surface reaction H2* + I* → HI* + H* on the N/Ti-terminated TiN(100) surface | RPBE//rev-vdW-DF2 (remark: not checked against measurements) | surface reaction energy ΔE, each adsorbate in its own cell 1.84 eV
InGaZnO4 in a low-density amorphous state at 4.75 g/cm³, In atom (with a share of the trapped electrons; neighbours O at 2.01, 2.19 and 2.31 Å; nearest metal In at 2.72 Å; 2.7 Å from the defect) at interstitial H (charge -1; as a hydroxyl; nearest metals Zn at 2.6 Å, Zn at 2.6 Å, In at 2.7 Å, Ga at 2.8 Å and Ga at 3.1 Å) | LAK on r2SCAN geometries (remark: such values missed their lab check, which had only other elements; a learned potential made the glass; metals trap two of the electrons, and in HSE06 such forms are almost never as stable as charge +1) | ¹¹⁵In NQCC (C_Q) -487 MHz | quadrupole asymmetry parameter η 0.46